DFT results

Crystal & System & Method & Remark & Principal ²⁹Si hyperfine value (smallest in size) [MHz] & Principal ²⁹Si hyperfine value (middle in size) [MHz] & Principal ²⁹Si hyperfine value (largest in size) [MHz] \\
\hline
Si & substitutional Mn, charge +1, spin 1, about Td symmetry, nucleus: Si with 4 Si at 2.36 Å, 5.95 Å from the atom with the most spin, mean of 12 alike & HSE06 & may be spin-contaminated; the isotropic part lacks core polarization & 1.41 & 1.46 & 6.63 \\
4H-CSi & vacancy on the C sublattice complexed with F on the C site, 4H polytype, charge 0, spin 1/2, on the quasi-cubic site of C and the quasi-cubic site of C, about C1 symmetry, nucleus: Si with 4 C at 1.88 to 1.92 Å, 3.11 Å from the atom with the most spin & HSE06 & the isotropic part lacks core polarization & -57.6 & -57.9 & -62.5 \\